DFT results

Within r2SCAN+rVV10, the IrTe3 (110) surface [Im-3] is found to have an electron work function of 4.41 eV.

the K2Ba3Hf2O5ClF5 (001) surface [P4/nmm] was studied in band alignment (HSE06, as a correction to r2SCAN+rVV10), where its HSE06 limiting barrier height for carriers from CdTe equals 0.83 eV, its VBO for holes coming from CdTe (HSE06, most stable face) equals 2.31 eV and its electron injection barrier from CdTe at the most stable face (HSE06) equals 0.83 eV.

Within r2SCAN, Lu5Co6Ni5 [Imm2] is found to have a max. atomic moment of 1.77 Bohr magnetons, a saturation magnetization of 0.40 T, an unsigned degree of spin polarisation at EF of 45 % and an energy by which FM order is favored over the best competing order of 14 meV per magnetic atom.

Sn2GeS3 [Pnma] was studied in r2SCAN+rVV10, where its cell volume per atom equals 23.5 Å3/atom.

Within r2SCAN, Ag12Ge6OS12 [P1] is found to have a G of 16 GPa and a Young's modulus (Y) of 42 GPa.

Within derived from HSE06, and from the study of doping limits (r2SCAN+rVV10, against HSE06's band edges), Li3NbS4 [I41/amd] is found to have a Fermi energy range ΔEF between the two doping limits of 1.39 eV.

Ti6CuHgC3Bi [R3m] was studied in r2SCAN (remark: the magnetic order is undecided), where its max. atomic moment equals 0.15 Bohr magnetons, its saturation magnetization equals 0.05 T and its unsigned degree of spin polarisation at EF equals 9 %.

Li5Mn11O24 [C2/m] was studied in r2SCAN+U (remark: the magnetic order is undecided), where its net spin moment equals 0.65 μB per atom.

Within HSE06, Bi2Mg4O9 [P-3c1] is found to have a computed band gap Eg of 2.85 eV.

PbLa3Mo6O24 [P1] was studied in r2SCANh, where its computed energy gap including spin-orbit interaction equals 2.13 eV, its mass per unit volume equals 5.18 g/cc and its formation energy ΔEcp relative to the most competing phases equals 32 meV/atom.

lithium iron dioxide (LiFeO2) [Pnma] was studied in HSE06, where its computed band gap Eg equals 2.85 eV.

Sc16Pt48B [Fm-3m] (nonmagnetic calculation) was studied in r2SCAN, where its formation energy equals -1.12 eV/atom.